Simulation summary

Task: estimate the r2SCAN result for orthorhombic scandium tantalum carbide ScTa₃C₄ (Cmmm, orthorhombic).
Answer: density 11.67 g/cc, energy above the convex hull of competing phases -1 meV/atom, cohesive energy 8.07 eV/atom and DOS at the Fermi level 0.27 per eV per atom

Task: estimate the r2SCAN result for orthorhombic zirconium cobalt germanide Zr₃Co₄Ge₄ (Immm, orthorhombic).
Answer: density 8.04 g/cc, energy above the convex hull of competing phases -2 meV/atom, cohesive energy 5.27 eV/atom and DOS at the Fermi level 0.62 per eV per atom

Task: estimate the r2SCAN+rVV10 result for rhombohedral bismuth triselenide (R3̄m, rhombohedral).
Answer: density 7.48 g/cc and cohesive energy 3.08 eV/atom
As measured, it has a density of 7.68 g/cm³ (paraguanajuatite, single crystal) and a cohesive energy of 2.62 eV per atom (heats of formation).

Task: estimate the r2SCAN result for tetragonal VBe₄ intermetallic (I4/mmm, tetragonal).
Answer: density 3.20 g/cc, energy above the convex hull of competing phases 175 meV/atom, cohesive energy 3.99 eV/atom and DOS at the Fermi level 0.24 per eV per atom

Task: estimate the B3LYP result for monoclinic barium yttrium tungsten oxide Ba₇YW₈O₃₂ (C2, monoclinic).
Answer: density 6.25 g/cc and energy above the convex hull of competing phases 48 meV/atom

Task: estimate the r2SCAN+rVV10 result for monoclinic K₂Se₂O₇ (C2/c, monoclinic).
Answer: density 3.30 g/cc, energy above the convex hull of competing phases -29 meV/atom and cohesive energy 3.73 eV/atom

Q: What does r2SCAN give for monoclinic MoNi₅ intermetallic (C2/m, monoclinic)?
A: The density is 9.64 g/cc, the energy above the convex hull of competing phases is 33 meV/atom, the cohesive energy is 4.82 eV/atom and the DOS at the Fermi level is 1.01 per eV per atom.

Q: What does r2SCAN+rVV10 give for cubic platinum tin telluride PtSnTe (P2₁3, cubic)?
A: The density is 10.60 g/cc, the energy above the convex hull of competing phases is 9 meV/atom and the cohesive energy is 4.60 eV/atom.

Task: estimate the r2SCAN+rVV10 result for BaPdGe3 (I4mm).
Answer: density 7.14 g/cc, energy above the convex hull of competing phases -52 meV/atom, cohesive energy 4.38 eV/atom and DOS at the Fermi level 0.34 per eV per atom

Q: What does r2SCAN+rVV10 give for HgCd2Se2S (Cmc21)?
A: The density is 6.21 g/cc, the energy above the convex hull of competing phases is 29 meV/atom and the cohesive energy is 2.53 eV/atom.

Task: estimate the r2SCAN+rVV10 result for hexagonal niobium aluminum carbide Nb₃AlC₂ (P6₃/mmc, hexagonal).
Answer: density 6.83 g/cc, energy above the convex hull of competing phases -2 meV/atom, cohesive energy 7.24 eV/atom and DOS at the Fermi level 0.23 per eV per atom

Task: estimate the r2SCAN result for tetragonal yttrium bismuth vanadium oxide YBiV₂O₈ (I4̄m2, tetragonal).
Answer: density 5.28 g/cc, energy above the convex hull of competing phases 5 meV/atom and cohesive energy 5.89 eV/atom